[hybrid DFT (HSE06)] Si vacancy near the interface of SiO2 on Si(001) under 1.5% biaxial compression, Δz = 2.1 Å into Si from interface 1, site with coordination 4 (all Si) (remark: one site in one model; one charge is only metastable; not converged with the cell's size; this method missed its lab check): transition level above valence band of Si (+2/+1) = -0.14 eV, transition level below conduction band of Si (+2/+1) = 1.08 eV, transition level above valence band of amorphous SiO2 (+2/+1) = 3.40 eV, transition level below conduction band of amorphous SiO2 (+2/+1) = 4.07 eV
[TASK] missing O atom near the interface of a HfO2 film on Si(001), interface 2 between the lower (001) face of Si and amorphous HfO2, 4.2 Å into the HfO2, 3 Hf nearest neighbours (remark: one site in one model; one charge is only metastable; the defect moves or rebonds away from this site; not converged with the cell's size; a lower structure may be missing; the same calculation in HSE06 missed its lab check): transition level above valence band of Si (+2/+1) = 2.35 eV, transition level above valence band of Si (+2/0) = 1.61 eV
[TASK] interstitial H in the Si4O5N2/Si(001) interface region, 0.9 Å on the Si side of interface 2, coordinated by 1 N at charge +1 and by 1 Si at charge -1 (remark: one site in one model; a metastable level in HSE06; the same calculation in HSE06 missed its lab check): transition level above valence band of Si (+1/0) = 0.79 eV
[hybrid DFT (HSE06)] interstitial H near the interfaces of HfO2 on an interfacial SiO2 layer on Si(110), 2.3 Å into the amorphous HfO2 from interface 3, the second interface of SiO2 with HfO2, bonded to 1 O at charge +1, bonded to 3 Hf at charge -1 (remark: one site in one model; one charge is only metastable; this method missed its lab check): transition level above valence band of Si (0/-1) = -0.51 eV, transition level below conduction band of Si (0/-1) = 1.63 eV, transition level above valence band of amorphous HfO2 (0/-1) = 2.14 eV, transition level below conduction band of amorphous HfO2 (0/-1) = 3.41 eV, transition level above valence band of amorphous SiO2 (0/-1) = 2.73 eV, transition level below conduction band of amorphous SiO2 (0/-1) = 4.74 eV